We ran LDA on a neutral oxygen vacancy (2-fold site) in hexagonal potassium lithium sulphate (42-atom supercell) and found that its theoretical largest energy gap near the Fermi level is 4.286 eV and its theoretical E_gap (HOMO-LUMO) is 4.286 eV.
We ran HSE on a ruthenium dopant on a manganese site in Rb2NaMnO4 (P21/m) (sublattice concentration 1/4) and found that its theoretical largest energy gap near the Fermi level is 2.118 eV, its theoretical E_gap (HOMO-LUMO) is 2.118 eV, its net spin magnetisation per cell is 7 Bohr magnetons and its maximum spin magnetic moment on a single atom is 1.637 Bohr magnetons.